Calculated properties

| compound | space group | theory | result |
|---|---|---|---|
| trigonal YbCd2P2 | P-3m1, No. 164 | GGA-PBEsol | elastic stiffness constant C44 38.22 GPa; Poisson's ratio νH in the Hill approximation 0.263; longitudinal wave speed cL in a polycrystal 4.034 km s⁻¹; transverse sound velocity vt of the polycrystalline aggregate 2.287 km s⁻¹; Debye temperature from elastic wave velocities 274.6 K |
| orthorhombic Au7AgCuSn3 | Imm2, No. 44 | r²SCAN | unit cell dimension a 4.203 Å; unit-cell edge length b 4.236 Å; c lattice constant 24.90 Å; ρ 14.28 g/cc; average nearest-neighbor distance 2.918 Å |
| monoclinic In4Sn3PbTe4 | Pm, No. 6 | rVV10 | V/N 38.1 Å^3/atom |
| rhombohedral MgLa2HfO6 | R-3, No. 148 | GGA-PBEsol | min. optical phonon freq. at Γ (imag. as negative) -61.51 cm-1; average high-frequency dielectric constant 4.750; polarization-averaged long-wavelength refractive index 2.179; extraordinary minus ordinary refractive index -0.102 |